DFT results

When Rh replacing Al (RhAl) in ordered AlSb0.75As0.25 (space group P-43m, no. 215) (alloy with ordered site occupancies) is calculated with r²SCAN+rVV10, the minimum Rh–As interatomic distance in charge state +1 is 2.44 Å and the off-center displacement of Rh (charge state +1) is 0.17 Å.